Calculated properties

## the reaction AlH2(N(CH3)3)* → AlH2* + N(CH3)3* on Ru(0001)
harmonic transition-state theory on rev-vdW-DF2 results
remark: this method missed its lab check on barriers
log10 k_fwd (s⁻¹) at 200 °C: 0.1
log10 k_fwd (s⁻¹) at 300 °C: 2.5
log10 k_fwd (s⁻¹) at 400 °C: 4.2
log10 of the backward rate constant in site⁻¹ s⁻¹ at 300 °C and unit coverages: 6.7

## bond scission of adsorbed CH2C(O)CHC(O)CHO that gives CH2C(O)CHC(O)CO* and H* on copper (111)
harmonic transition-state theory on rev-vdW-DF2 results
remark: this method missed its lab check on barriers
log10 k_fwd (s⁻¹) at 200 °C: 4.9
log10 k_fwd (s⁻¹) at 300 °C: 6.4
log10 k_fwd (s⁻¹) at 400 °C: 7.4
log10 of the backward rate constant in site⁻¹ s⁻¹ at 300 °C and unit coverages: 9.5

## conversion of surface-bound SiH3OC(CH3)(CHC(CH3)(O)) to surface-bound SiH2OC(CH3)(CHC(CH3)(O)) plus one H adatom on the silicon-terminated (011) face of PtSi (b the shortest axis, c the longest)
harmonic transition-state theory on RPBE//rev-vdW-DF2 results
remark: a lower, chelated state may have been missed
log10 k_fwd (s⁻¹) at 200 °C: 7.8
log10 k_fwd (s⁻¹) at 300 °C: 8.5
log10 k_fwd (s⁻¹) at 400 °C: 9.0

## the reaction PH* → H* + P* on Al/Rh-terminated RhAl(110)
harmonic transition-state theory on r²SCAN+rVV10//rev-vdW-DF2 results
remark: the same calculation in rev-vdW-DF2 missed its lab check on barriers
log10 k_fwd (s⁻¹) at 200 °C: 11.0
log10 k_fwd (s⁻¹) at 300 °C: 11.4
log10 k_fwd (s⁻¹) at 400 °C: 11.7
log10 of the backward rate constant in site⁻¹ s⁻¹ at 300 °C and unit coverages: 8.3

## bond scission of adsorbed CH3C that gives CH2C* and H* on nickel (111)
harmonic transition-state theory on rev-vdW-DF2 results
remark: this method missed its lab check on barriers
log10 k_fwd (s⁻¹) at 200 °C: 4.1
log10 k_fwd (s⁻¹) at 300 °C: 5.6
log10 k_fwd (s⁻¹) at 400 °C: 6.6
log10 of the backward rate constant in site⁻¹ s⁻¹ at 300 °C and unit coverages: 7.3

## Ta(CH3)2Cl(ads) → Ta(CH3)Cl(ads) + CH3(ads) on Al3Ta(110) with Al termination
harmonic transition-state theory on r²SCAN+rVV10//rev-vdW-DF2 results
remark: the same calculation in rev-vdW-DF2 missed its lab check on barriers; the saddle is mainly another motion than the bond's breaking
log10 k_fwd (s⁻¹) at 200 °C: 7.0
log10 k_fwd (s⁻¹) at 300 °C: 8.2
log10 k_fwd (s⁻¹) at 400 °C: 9.0
log10 of the backward rate constant in site⁻¹ s⁻¹ at 300 °C and unit coverages: 8.5

## cyclo[C(CHCH)CCHCHCHCH]_ads → cyclo[C(CHCH)CCCHCHCH]_ads + H_ads at the molybdenum (321) surface
harmonic transition-state theory on r²SCAN+rVV10//rev-vdW-DF2 results
remark: the same calculation in rev-vdW-DF2 missed its lab check on barriers
log10 k_fwd (s⁻¹) at 200 °C: 12.4
log10 k_fwd (s⁻¹) at 300 °C: 12.6
log10 k_fwd (s⁻¹) at 400 °C: 12.7
log10 of the backward rate constant in site⁻¹ s⁻¹ at 300 °C and unit coverages: 2.6

## dissociation step *CCHCHCCCH2CH2CO → *CH2CH2CCCHCHC + *CO on the (211) facet of Ir
harmonic transition-state theory on r²SCAN+rVV10//rev-vdW-DF2 results
remark: the same calculation in rev-vdW-DF2 missed its lab check on barriers
log10 k_fwd (s⁻¹) at 200 °C: 4.5
log10 k_fwd (s⁻¹) at 300 °C: 6.1
log10 k_fwd (s⁻¹) at 400 °C: 7.2
log10 of the backward rate constant in site⁻¹ s⁻¹ at 300 °C and unit coverages: -2.4

## reaction CH3C(CH2)CH3* + O* → CH3C(CH2)CH2* + OH* on the W(110) surface
harmonic transition-state theory on r²SCAN+rVV10//rev-vdW-DF2 results
remark: the same calculation in rev-vdW-DF2 missed its lab check on barriers
log10 of the forward rate constant in s⁻¹ at 200 °C, per site at unit coverages: -1.1
log10 of the forward rate constant in s⁻¹ at 300 °C, per site at unit coverages: 1.2
log10 of the forward rate constant in s⁻¹ at 400 °C, per site at unit coverages: 2.9
log10 of the backward rate constant in site⁻¹ s⁻¹ at 300 °C and unit coverages: 3.8

## Sc(CH3C(CH2)CH3)Br2(ad) → ScBr2(ad) + CH3C(CH2)CH3(ad) on Al3Sc(111) (Al/Sc termination)
harmonic transition-state theory on RPBE//rev-vdW-DF2 results
log10 k_fwd (s⁻¹) at 200 °C: 1.6
log10 k_fwd (s⁻¹) at 300 °C: 3.4
log10 k_fwd (s⁻¹) at 400 °C: 4.6
log10 of the backward rate constant in site⁻¹ s⁻¹ at 300 °C and unit coverages: 5.7

## the reaction SiBrI3* → SiBrI2* + I* on Si-terminated NbSi2(10-12)
harmonic transition-state theory on r²SCAN+rVV10//rev-vdW-DF2 results
remark: the same calculation in rev-vdW-DF2 missed its lab check on barriers; it probably has a faster way to split
log10 k_fwd (s⁻¹) at 200 °C: 11.9
log10 k_fwd (s⁻¹) at 300 °C: 12.0
log10 k_fwd (s⁻¹) at 400 °C: 12.0
log10 of the backward rate constant in site⁻¹ s⁻¹ at 300 °C and unit coverages: -3.0
common logarithm of the reaction probability per molecule striking the surface from the gas at 300 °C: 0.0

## the reaction Al(iPr-amd)I2* → AlI2* + iPr-amd* on Al/Co-terminated CoAl(110), iPr-amd: N,N'-diisopropylacetamidinate
harmonic transition-state theory on r²SCAN+rVV10//rev-vdW-DF2 results
remark: the same calculation in rev-vdW-DF2 missed its lab check on barriers; an adsorbate has partly split; only an estimate, as no saddle converged; the slab's lower magnetic state isn't used; further bonds break past the saddle
log10 k_fwd (s⁻¹) at 200 °C: -28.7
log10 k_fwd (s⁻¹) at 300 °C: -21.8
log10 k_fwd (s⁻¹) at 400 °C: -16.9